r²SCAN gives ordered Hf0.75Ti0.25O2 [I-42m] an ion-clamped dielectric constant (r²SCAN) of 5.00.
r²SCAN gives tribarium diarsenate (Ba3(AsO4)2) [R-3m] an ion-clamped dielectric constant (r²SCAN) of 3.29.
r²SCAN gives calcium dioxide (CaO2) [C2/c] an ion-clamped dielectric constant (r²SCAN) of 3.20.
r²SCAN predicts that SiAsTe3 [R-3] has an ion-clamped dielectric constant (r²SCAN) of 18.09.
r²SCAN predicts that glaserite-type V2ScK3O8 has an ion-clamped dielectric constant (r²SCAN) of 3.41.
r²SCAN gives WNb2Ba4O12 [R-3m] an ion-clamped dielectric constant (r²SCAN) of 4.51.
r²SCAN gives Zn2Na2Se3 [C2/c] an ion-clamped dielectric constant (r²SCAN) of 5.05.
r²SCAN predicts that CuSi2P3 [Cc] has an ion-clamped dielectric constant (r²SCAN) of 12.68.